Computed values

Au2Ni6La4SiGe7 (I-42m, no. 121), under biaxial strain of +2% in the (001) plane | hybrid DFT (HSE06) | mean density of states in a window of roughly ±0.4 eV centred on E_F 0.378 states/eV per atom | average in-plane normal stress (+ tensile, − compressive) 3.191 GPa